At the PBE level, tetragonal ordered Sr0.5Ca0.5ZrO3 (P4/mmm) shows a density of 4.731 g/cm³, a mean distance to the nearest neighbour of 2.239 Å, a lattice constant a of 4.146 Å, a lattice constant c of 8.292 Å and a mean distance from the Zr site to its 6 nearest neighbours of 2.073 Å.
According to PBE, Al4PAs3 (R3m) has a density of 3.304 g/cm³, a mean distance to the nearest neighbour of 2.442 Å, a lattice constant a of 4.013 Å and a mean distance from the Al site to its 4 nearest neighbours of 2.458 Å.
According to r²SCAN, orthorhombic O6Si2Ti (C222) has a density of 2.364 g/cm³, a mean distance to the nearest neighbour of 1.636 Å, a lattice constant a of 5.134 Å, a lattice constant b of 9.416 Å, a lattice constant c of 5.812 Å and a mean distance from the Ti site to its 4 nearest neighbours of 1.804 Å.
At the PBE level, trigonal Al4As3B4Sb5 (P3m1) shows a density of 4.683 g/cm³, a mean distance to the nearest neighbour of 2.347 Å, a lattice constant a of 3.905 Å, a lattice constant c of 26.43 Å and a mean distance from the Sb site to its 4 nearest neighbours of 2.468 Å.
According to PBE, SnGe3O8 (C2/m) has a density of 6.173 g/cm³, a mean distance to the nearest neighbour of 1.924 Å, a lattice constant a of 9.095 Å, a lattice constant b of 5.996 Å, a lattice constant c of 4.583 Å and a β of the conventional cell of 90.76 °.
At the rev-vdW-DF2 level, orthorhombic CoGeH3 (Cmcm) shows a density of 4.977 g/cm³, a mean distance to the nearest neighbour of 1.434 Å, a lattice constant a of 3.146 Å, a lattice constant b of 12.82 Å, a lattice constant c of 4.451 Å and a mean distance from the Ge site to its 3 nearest neighbours of 2.227 Å.
At the PBE level, Ca3SiO (Pm-3m) shows a density of 2.600 g/cm³, a mean distance to the nearest neighbour of 2.554 Å, a lattice constant a of 4.717 Å and a mean distance from the Ca site to its 2 nearest neighbours of 2.358 Å.
At the PBEsol level, rhombohedral C2SiTa (R3m) shows a density of 7.961 g/cm³, a mean distance to the nearest neighbour of 1.955 Å, a lattice constant a of 3.188 Å, a lattice constant c of 16.57 Å and a mean distance from the Ta site to its 4 nearest neighbours of 2.072 Å.